Computed values

Q: What does r2SCAN+rVV10 give for a SiO₂(100) slab (#141) (7.0 Å thick layer)?
A: The E_vac − E_CBM is 2.25 eV.
When SiO2 (amorphous) is measured, the electron affinity is 0.9 eV (298 K).

Task: estimate the PBEsol result for a CsCd₄As₃(112̄0) slab (#166) (9.0 Å thick layer).
Answer: E_vac − E_CBM 3.78 eV

Task: estimate the PBE result for an AlVO₄(100) slab (#119) (3.7 Å thick layer).
Answer: E_vac − E_CBM 5.00 eV

Q: What does r²SCAN give for a CdZnTe₂(112̄0) slab (#156) (4.4 Å thick layer)?
A: The E_vac − E_CBM is 2.98 eV.